DFT results

Formula; Symmetry; Case; Functional; Bulk modulus B [GPa]
Ni3Bi; I4/mmm; -; r²SCAN; 51
cubic Ta2WOs intermetallic; Fm-3m, #225; -; r²SCAN; 287
Co3Ni2Be4B; P4/mmm; -; r²SCAN; 229
orthorhombic K4AgInTe4 (potassium silver indium telluride); I222, #23; -; r2SCAN+rVV10; 19
orthorhombic U2ReOs2 intermetallic; Cmcm, #63; non-spin-polarized; r²SCAN; 240
K3Au3As2; R-3m; -; r2SCAN+rVV10; 29
rhombohedral Tl2SnTe2 (thallium tin telluride); R-3m, #166; -; r2SCAN+rVV10; 29
tetragonal ScPt4Ga intermetallic; P4/mmm, #123; -; r²SCAN; 212
EuAuSi; P-6m2; -; r²SCAN; 71
Heusler ScPd2Sn; -; -; r²SCAN; 137
tetragonal CsCu3O4 (cesium copper oxide); P4/mmm, #123; -; r2SCAN+rVV10; 55
tetragonal HfNbGe (hafnium niobium germanide); I4/mmm, #139; -; r²SCAN; 157
trigonal Y2O2Se; P-3m1, #164; -; r²SCAN; 118
orthorhombic GaNbO4 (gallium niobium oxide); P2_12_12, #18; -; r²SCAN; 191
rhombohedral Tl2Ba2Se3 (thallium barium selenide); R-3m, #166; -; r2SCAN+rVV10; 27
YPt2Si2; I4/mmm; no spin; r²SCAN; 158
stibioclaudetite (SbAsO3); -; -; r2SCAN+rVV10; 24
tetragonal LiPd4Cd3 intermetallic; P4/mmm, #123; non-spin-polarized; r²SCAN; 115
RbAgO2; Cmcm; -; r2SCAN+rVV10; 34
hexagonal BaHgPb intermetallic; P6_3/mmc, #194; -; r2SCAN+rVV10; 34
tetragonal YRh2Si2 (yttrium rhodium silicide); I4/mmm, #139; -; r²SCAN; 165
hexagonal HfMoSi (hafnium molybdenum silicide); P-62m, #189; -; PBE; 183
orthorhombic CaAuAl intermetallic; Pnma, #62; -; r²SCAN; 74
hexagonal HfInB (hafnium indium boride); P-6m2, #187; -; r²SCAN; 127
elpasolite Cs2KScCl6; Fm-3m; -; r²SCAN; 20
hexagonal IrPt2B2 (iridium platinum boride); P6_3/mmc, #194; -; r²SCAN; 258
W2Si; I4/mcm; -; r²SCAN; 299
In2BiPo2; P-3m1; -; r2SCAN+rVV10; 23
cubic Ru2P (ruthenium phosphide); Fm-3m, #225; -; r²SCAN; 265
hexagonal LaAuIn intermetallic; P-62m, #189; -; r²SCAN; 78
rhombohedral NaCeS2 (sodium cerium sulfide); R-3m, #166; -; PBE; 38
B2 TiBe; -; -; r²SCAN; 130